Calculated properties

1. gas-phase reaction InMe(NMe2)2 → In(NMe2)2 + Me: PBE0-D3(BJ) length of the In-C bond to the dissociating ligand before dissociation 2.141 angstrom, summed Wiberg-Mayer bond order to the departing ligand 0.88, relaxed force constant of the bond that breaks 199 N/m, atoms-in-molecules (AIM) charge on the leaving ligand in the reactant -0.35 e, non-ZPE-corrected dissociation energy to fragments in their unrelaxed geometries 311 kJ mol⁻¹
2. gas-phase reaction InH3(C2H4) → InH3 + C2H4: PBE0-D3(BJ) length of the In-C bond to the dissociating ligand before dissociation 2.816 angstrom, summed Wiberg-Mayer bond order to the departing ligand 0.27, atoms-in-molecules (AIM) charge on the leaving ligand in the reactant 0.06 e, non-ZPE-corrected dissociation energy to fragments in their unrelaxed geometries 45 kJ mol⁻¹
3. gas-phase reaction InMe2Ph → InMe2 + Ph: PBE0-D3(BJ) length of the In-C bond to the dissociating ligand before dissociation 2.155 angstrom, summed Wiberg-Mayer bond order to the departing ligand 0.82, relaxed force constant of the bond that breaks 195 N/m, atoms-in-molecules (AIM) charge on the leaving ligand in the reactant -0.45 e, non-ZPE-corrected dissociation energy to fragments in their unrelaxed geometries 324 kJ mol⁻¹
4. gas-phase reaction InMe2(CH2tBu) → InMe2 + CH2tBu: PBE0-D3(BJ) length of the In-C bond to the dissociating ligand before dissociation 2.178 angstrom, summed Wiberg-Mayer bond order to the departing ligand 0.83, relaxed force constant of the bond that breaks 175 N/m, atoms-in-molecules (AIM) charge on the leaving ligand in the reactant -0.39 e, non-ZPE-corrected dissociation energy to fragments in their unrelaxed geometries 290 kJ mol⁻¹